1. VMgCaI6 (P312), +2% biaxial strain parallel to (0001): r2SCANh maximum spin magnetic moment on a single atom 2.683 μ_B
2. Pt2Ta (Immm): HSEsol lowest zone-centre optic mode frequency (negative when imaginary) 114.1 1/cm